compound & theory & remark & grain boundary energy [J/m²] \\
\hline
the Σ51 (117)[1-10] symmetric tilt grain boundary in CsCl-type RuAl & DFT-PBEsol & not checked against measurements & 1.567 \\
asymmetric Σ3 (11-1)//(-1-15) tilt boundary about [1-10] in BCC Ta & DFT-PBEsol & the same calculation in r2SCAN missed its lab check & 0.628 \\